Calculated properties

[r2SCAN on HSE06 geometries] wurtzite gallium nitride (space group P63mc), Fe–F complex (FeGa–FN), charge +2, spin 5/2, about Cs symmetry, nucleus: N with 1 Fe at 1.91 Å and 3 Ga at 1.95 to 1.97 Å, 1.91 Å from the atom with the most spin, mean of 2 alike: CQ(¹⁴N) = -0.72 MHz, atomic spin population (Voronoi partitioning) = 0.221 electrons
[r2SCAN] amorphous In-Zn-O with In:Zn = 2:1, In atom (neighbours O at 2.06, 2.09, 2.09, 2.09 and 2.28 Å; nearest metal In at 3.25 Å; 2.26 Å from the defect) at an O vacancy (charge +2; the missing O was bonded to 3 In and 1 Zn; nearest metals In at 2.3 Å, In at 2.3 Å, In at 2.6 Å, Zn at 2.7 Å and In at 3.3 Å) (remark: not checked against measurements; a learned potential made the glass; includes a lasting rearrangement of the glass; without the cell's charged background, about 0.2 eV higher per unit of positive charge; with the core hole its sign may differ): initial-state ΔBE(In 1s) vs. the In mean in the defect-free film = 0.07 eV, In 1s binding energy shift without final-state effects, relative to the same atom in the absence of the defect = 0.63 eV
[r2SCAN ΔSCF on r2SCAN+rVV10 geometries] clean (100) surface of TiN, surface Ti atom (bonded to 5 N, and to Cl of the adsorbate; level with the adsorbate-free surface's top heavy atom; one of 4 alike) beside intact adsorbed WCl5, coverage 0.86 per nm² (remark: its lab check passed, but had no case like this): Ti 2p3/2 core-level shift with respect to the substrate line = 0.21 eV, Ti 2p3/2 core-level shift excluding final-state screening, relative to the same line of the substrate = 0.36 eV, relaxation contribution to the Ti 2p3/2 chemical shift with respect to the substrate peak = -0.15 eV
[ωB97X-D3(BJ)] gaseous TiCl3(dmp)⁺, doublet, cation of: trichloro(3-dimethylaminopropyl)titanium (remark: the ion is at best metastable): ZPE correction = 4.719 eV
[r2SCAN+rVV10] lone Zr atom on free-standing trigonal-prismatic (1H) monolayer MoS2 with two O replacing the stacked S pair of one column, where it lands, in a periodic sheet of 81 atoms: highest occupied level relative to vacuum on the atom side = -4.32 eV, energy of the lowest unoccupied state referenced to the atom-side vacuum level = -3.97 eV
[transition-state theory on r2SCAN+rVV10] hydroxylated h-La2O3(0001) with 10.0 OH/nm², reaction O-H* + AlEt3 → O-AlEt2* + C2H6 (first ligand exchange), 1.20 nm² cell (remark: this method missed its lab check on barriers): log10 k (s⁻¹) for barrier crossing from the adsorbed state, 100 °C = 5.6, log10 k (s⁻¹) for barrier crossing from the adsorbed state, 200 °C = 7.0, log10 k (s⁻¹) for barrier crossing from the adsorbed state, 300 °C = 7.9, log10 k (s⁻¹) for barrier crossing from the adsorbed state, 400 °C = 8.5
[r2SCAN+rVV10] clean anatase TiO2(101) surface, N atom (in C2H6N; bonded to 2 C, and to Ti of the surface; one of 2 alike) of the adsorbed product of the step Hf(NMe2)3* → Hf(NMe2)2* + NMe2* (earlier: Hf(NMe2)4 dissociates at its bond to NMe2), coverage 0.86 per nm² (remark: the product may have lower forms): r(N-C) = 1.45 Å, length of the N-Ti bond to the substrate = 1.89 Å, height above the topmost non-hydrogen atom of the adsorbate-free surface = 2.5 Å
[rev-vdW-DF2] Langmuir–Hinshelwood step cyclo[C(CHCH3)CH(O)CHCHCH](a) + O(a) → cyclo[C(CHCH2)CH(O)CHCHCH](a) + OH(a) over Rh(100) (remark: this method missed its lab check): barrier height from the separately adsorbed reactants = 1.03 eV
[B3LYP-D4/C-PCM] second intermediate in the aqueous oxidation of the Si-H bond of SiH2(OH)-H by peracetic acid, 3 further explicit waters, etchant at 1 mol/L, multistep oxidation; at this point: adduct: Si–H_LG distance (LG: leaving group) = 1.477 Å
[optB88-vdW//rev-vdW-DF2] Ru(CH2CHCHCH2)(CO)3* → Ru(CH2CHCHCH2)(CO)2* + CO* on NH-precovered Ru(0001) (7.5 NH/nm²), 1.59 nm² cell (remark: the same calculation in rev-vdW-DF2 missed its lab check on clean surfaces' barriers; a ligand is bound by another atom than usual; the layer has a lower arrangement that the search missed): forward barrier Ea,fwd, referenced to the adsorbed reactant = 0.12 eV
[PBEsol on r2SCAN geometries] titanium trialuminide (space group I4/mmm), Y diffusion by exchange with a vacancy, on Al's site, paired with a vacancy of Al, rich limits set by the pure elements or spontaneous vacancies, ignoring other compounds (remark: the same calculation in r2SCAN missed its lab check; diffusion in real samples may be far faster): diffusion activation energy at the equilibrium vacancy concentration under Ti-rich conditions = 2.97 eV, diffusion activation energy at the equilibrium vacancy concentration under Al-rich conditions = 3.51 eV
[rev-vdW-DF2] HCOO on Mo(110) in the presence of preadsorbed EtCp (2.3 ligands/nm²), 1.75 nm² cell (remark: this method missed its lab check on clean surfaces; the clean surface's cell may differ in width): coverage-induced change in adsorption energy from the clean surface (positive if weaker) = 0.07 eV
[r2SCAN on HSE06 geometries] 2H-aluminum nitride, Al-site Mo (MoAl), charge -1, spin 2, about C1 symmetry, nucleus: Al with 4 N at 1.82 to 1.91 Å, 3.11 Å from the atom with the most spin: ²⁷Al quadrupolar coupling constant = -4.83 MHz, atomic spin population (Voronoi partitioning) = 0.052 electrons
[r2SCAN] underdense amorphous InGaZnO4 of density 5.24 g/cm³, O atom (bonded to 3 Ga; 2.83 Å from the defect) at an O vacancy with one H 2.5 Å away (charge -1; as H on metal; the missing O was bonded to 1 In and 2 Zn; the metals nearest to the vacant site are Zn at 1.2 Å, In at 1.9 Å, Zn at 2.8 Å, Ga at 3.1 Å and Ga at 3.4 Å) (remark: such values missed their lab check; a learned potential made the glass; metals trap two of the electrons, and in HSE06 such forms are almost never as stable as charge +1): ¹⁷O quadrupolar coupling constant C_Q = 5.43 MHz, EFG tensor asymmetry = 0.07
[HSE06-D3(BJ)//r2SCAN+rVV10 with a ωB97M-V cluster correction] α-cristobalite SiO2(101) with 4.9 single silanols per nm², reaction O-SiH2(NHtBu)* + NH2 → O-SiH(NHtBu)* + NH3 (hydrogen abstraction by a radical; following O-H* + SiH2(NHtBu)2 → O-SiH2(NHtBu)* + tBuNH2; the grafted Si is bonded to one O of the surface), 1.63 nm² cell (remark: not checked against measurements; depends by tenths of an eV on whether the radical is hydrogen-bonded; depends on whether the radical takes a hydrogen bond): activation energy from the adsorbed state = 0.59 eV, saddle-point energy relative to the reactant asymptote = 0.09 eV, reverse barrier from the adsorbed products = 1.44 eV, maximum rise in energy from any state to a later one on the full reaction and desorption profile = 0.61 eV
[r2SCAN+rVV10] antipolar orthorhombic (Pbca) Hf0.5Zr0.5O2 with Al on 6.25% of the cation sites and Ta on 6.25% of the cation sites, clamped to the polar phase's (001) plane at +2% biaxial strain, in its own lowest orientation, one quasi-random Hf14Zr14Al2Ta2O64 cell (remark: not checked against measurements): minimum pseudocubic lattice parameter = 4.896 Å, intermediate-length cell edge in the pseudocubic setting = 5.098 Å, longest cell edge in the pseudocubic setting = 5.357 Å